DFT results

Compound; Space group; System; Method; Remark; Result
GeSiN2O; Cc; Ga substituting for Si, 25% Ga; DFT (PBEsol); -; "optical reflectivity at a wavelength of 589 nm 8.822 %; refractive index n (λ = 589 nm) 1.835; Im(ñ) at 589 nm 0.116; refractive index n (λ = 193 nm) 2.253; Im(ñ) at 193 nm 0.663"
Sn2S2TeSe; Pmc21; -; r²SCAN+D3(BJ); -; "optical reflectivity at a wavelength of 589 nm 32.37 %; refractive index n (λ = 589 nm) 3.451; Im(ñ) at 589 nm 0.775; refractive index n (λ = 193 nm) 1.688; Im(ñ) at 193 nm 2.538"
TiSn3S6Se2; R-3m; Cl at the Se position (ClSe), 1 out of 4; DFT (r2SCAN); -; "optical reflectivity at a wavelength of 589 nm 26.02 %; refractive index n (λ = 589 nm) 2.873; Im(ñ) at 589 nm 0.731; refractive index n (λ = 193 nm) 2.095; Im(ñ) at 193 nm 2.064"
MgGa5O8; F-43m; -; DFT (PBEsol); -; "optical reflectivity at a wavelength of 589 nm 4.434 %; refractive index n (λ = 589 nm) 1.175; Im(ñ) at 589 nm 0.433; refractive index n (λ = 193 nm) 2.342; Im(ñ) at 193 nm 0.646"
ZrTi5O8; Cmmm; -; DFT (PBEsol); -; "optical reflectivity at a wavelength of 589 nm 79.15 %; refractive index n (λ = 589 nm) 0.654; Im(ñ) at 589 nm 3.133; refractive index n (λ = 193 nm) 2.593; Im(ñ) at 193 nm 0.874"
ordered VSe0.75S0.25; Pm; -; DFT (PBEsol); -; "optical reflectivity at a wavelength of 589 nm 53.01 %; refractive index n (λ = 589 nm) 3.348; refractive index n (λ = 193 nm) 1.940; Im(ñ) at 193 nm 2.450"
ZnO; -; Zr at the Zn position (ZrZn), 1 out of 18; SCAN; -; "optical reflectivity at a wavelength of 589 nm 1.436 %; refractive index n (λ = 589 nm) 1.248; Im(ñ) at 589 nm 0.106; refractive index n (λ = 193 nm) 2.055; Im(ñ) at 193 nm 0.669"
Ba4SnS5; I4/m; -; DFT (r2SCAN); doubtful; "optical reflectivity at a wavelength of 589 nm 21.93 %; Im(ñ) at 589 nm 1.043"